Simulation summary

- cubic SrCu$_3$Ge$_4$O$_{12}$ (space group Im$\bar{3}$), biaxial ε$_∥$ = -1%, (001) plane: HSE06 largest atomic spin magnetic moment 0.737 Bohr magnetons, strain energy E$_s$ 3.036 meV atom⁻¹, mean biaxial stress (tension positive) -4.853 GPa
- hexagonal Ti$_2$WCu$_6$ (space group P6/mmm): r2SCAN computed band-gap energy 0.00 eV
- monoclinic SnGeS$_2$Se$_2$ (space group Cm), +2% equibiaxial strain in (100), other strain components zero: HSE06+D3 (remark: doubtful) direction-averaged hole mass m$_h$ (harmonic mean) 0.564 m0
- orthorhombic Sr$_3$PbH$_2$ (space group Cmcm): HISS volume 27.5 A^3/atom